DFT results

- NiO (R-3m): PBE lattice constant a 2.970 Å, lattice constant c 7.229 Å; vs measured: a = 4.18 Å (NaCl type, rhombohedrally distorted)
- trigonal Bi2Mg3, antimony replacing magnesium (SbMg) (6-fold site), 1 out of 18: PBEsol lattice constant a 4.690 Å, lattice constant c 7.330 Å, mean distance from the doped site to its 6 nearest neighbours 3.211 Å, change in volume per atom 1.458 %
- Zn3SSeTe (P3m1), I substituting for Se, 1 in 4: PBE lattice constant a 4.162 Å, lattice constant c 10.16 Å, mean distance from the doped site to its 4 nearest neighbours 2.866 Å, change in volume per atom 4.472 %
- β-Zr2N2S, antimony replacing sulfur (SbS), 1 out of 8: r2SCAN lattice constant a 3.624 Å, lattice constant c 13.10 Å, mean distance from the doped site to its 12 nearest neighbours 3.084 Å, change in volume per atom 2.154 %
- LiIrGa2, (110) film, about 8 Å thick: PBEsol lattice constant a 4.266 Å, lattice constant b 6.033 Å, mean distance to the nearest neighbour 2.564 Å, height between the outermost atoms 7.619 Å
- AlB2-type YB2: PBE lattice constant a 3.295 Å, lattice constant c 3.855 Å; vs measured: a = 3.29, c = 3.835 Å (AlB2 type)
- matlockite-type SmOCl: PBEsol lattice constant a 3.918 Å, lattice constant c 6.708 Å, density 6.510 g/cm³, mean distance to the nearest neighbour 2.540 Å, shortest distance between two atoms 2.282 Å; vs measured: a = 3.982, c = 6.721 Å (PbFCl type)
- GeSi2O6 (C2): PBEsol lattice constant a 8.657 Å, lattice constant b 4.921 Å, lattice constant c 5.505 Å, β of the conventional cell 90.64 °